## the reaction Rh(acac)(cod)* + O* → Rh(cyclo[CH2CH2CHCHCH2CHCHCH])(acac)* + OH* on Rh(211) precovered with 7.9 O per nm², 1.78 nm² cell, acac: acetylacetonate, cod: 1,5-cyclooctadiene
harmonic transition-state theory on RPBE//rev-vdW-DF2 results
remark: the surface itself rearranges; the layer rearranges into a higher form than its reference, and a lower one may exist; may be too fast, as any rise to the separated fragments isn't counted
log10 of the forward reaction rate per site in s⁻¹ at unit coverages and 200 °C: -5.4
log10 of the forward reaction rate per site in s⁻¹ at unit coverages and 300 °C: -2.1
log10 of the forward reaction rate per site in s⁻¹ at unit coverages and 400 °C: 0.2

## the reaction Ru(PhEt)(chd)* → Ru(PhEt)* + chd* on Ru(10-15) precovered with 1.2 PhEt per nm², 1.69 nm² cell, PhEt: ethylbenzene, chd: 1,3-cyclohexadiene
harmonic transition-state theory on RPBE//rev-vdW-DF2 results
remark: an adsorbate's ring lies on the surface, and has nearly left its metal; close to its periodic image, so may depend on the cell's size; may be too fast, as any rise to the separated fragments isn't counted
log10(kf/s⁻¹) at 200 °C: 8.8
log10(kf/s⁻¹) at 300 °C: 9.5
log10(kf/s⁻¹) at 400 °C: 10.0

## elementary step CCCC(CF₃)O* → CCCC(CF₂)O* + F* on the Al/Cu-terminated θ-CuAl₂(101) surface
harmonic transition-state theory on RPBE//rev-vdW-DF2 results
remark: the surface itself rearranges
log10(kf/s⁻¹) at 200 °C: 6.8
log10(kf/s⁻¹) at 300 °C: 7.8
log10(kf/s⁻¹) at 400 °C: 8.6
log10(k_rev/s⁻¹) at 300 °C, per site at unit coverages: -2.9

## CH₂CH* + O* -> CH₂C* + OH* on Ir (100)
harmonic transition-state theory on r²SCAN+rVV10//rev-vdW-DF2 results
remark: the same calculation in rev-vdW-DF2 missed its lab check on barriers
log10 of the forward reaction rate per site in s⁻¹ at unit coverages and 200 °C: 4.6
log10 of the forward reaction rate per site in s⁻¹ at unit coverages and 300 °C: 6.1
log10 of the forward reaction rate per site in s⁻¹ at unit coverages and 400 °C: 7.2
log10(k_rev/s⁻¹) at 300 °C, per site at unit coverages: 3.9

## reaction Mo(CH2CHCH2)Cp(CO)2* + O* → Mo(CH2CCH2)Cp(CO)2* + OH* on Mo(111)
harmonic transition-state theory on optB88-vdW//rev-vdW-DF2 results
remark: the same calculation in rev-vdW-DF2 missed its lab check on barriers
log10 of the forward reaction rate per site in s⁻¹ at unit coverages and 200 °C: -0.5
log10 of the forward reaction rate per site in s⁻¹ at unit coverages and 300 °C: 2.1
log10 of the forward reaction rate per site in s⁻¹ at unit coverages and 400 °C: 4.0
log10(k_rev/s⁻¹) at 300 °C, per site at unit coverages: 2.2

## reaction Al(Me-amd)I* → Al(Me-amd)* + I* on Al-terminated NiAl(100), Me-amd: N,N'-dimethylacetamidinate
harmonic transition-state theory on r²SCAN+rVV10//rev-vdW-DF2 results
remark: the same calculation in rev-vdW-DF2 missed its lab check on barriers
log10(kf/s⁻¹) at 200 °C: 7.3
log10(kf/s⁻¹) at 300 °C: 8.2
log10(kf/s⁻¹) at 400 °C: 8.9
log10(k_rev/s⁻¹) at 300 °C, per site at unit coverages: 6.0

## reaction TiCp2* + H* → Ti(Cp)* + CpH* on Si-terminated C49-TiSi2(021) (axes a < c < b)
harmonic transition-state theory on RPBE//rev-vdW-DF2 results
remark: the surface itself rearranges; the saddle is only one stage's, and another may be higher; DFT didn't follow the whole path
log10 of the forward reaction rate per site in s⁻¹ at unit coverages and 200 °C: 2.7
log10 of the forward reaction rate per site in s⁻¹ at unit coverages and 300 °C: 4.4
log10 of the forward reaction rate per site in s⁻¹ at unit coverages and 400 °C: 5.7